| Compound | Case | Functional | Result |
|---|---|---|---|
| gaseous GeH3F | name: fluorogermane | ωB97M-V//ωB97X-D3(BJ) | hydrogen 1s content of the orbital vacated by vertical electron removal 48 %; fluorine 2p content of the orbital vacated by vertical electron removal 28 %; germanium 4p content of the orbital vacated by vertical electron removal 20 %; RMS radius of the vertically ionized orbital 1.6 Å |
| gaseous ZrHF3 | name: trifluorohydridozirconium | ωB97M-V//ωB97X-D3(BJ) | hydrogen 1s content of the orbital vacated by vertical electron removal 63 %; zirconium 4d content of the orbital vacated by vertical electron removal 20 %; zirconium 5s content of the orbital vacated by vertical electron removal 11 %; RMS radius of the vertically ionized orbital 1.2 Å |
| gaseous BH3(py) | name: trihydrido(pyridine)boron | ωB97M-V//ωB97X-D3(BJ) | hydrogen 1s content of the orbital vacated by vertical electron removal 44 %; boron 2p content of the orbital vacated by vertical electron removal 30 %; carbon 2p content of the orbital vacated by vertical electron removal 16 %; nitrogen 2p content of the orbital vacated by vertical electron removal 7 %; RMS radius of the vertically ionized orbital 1.9 Å |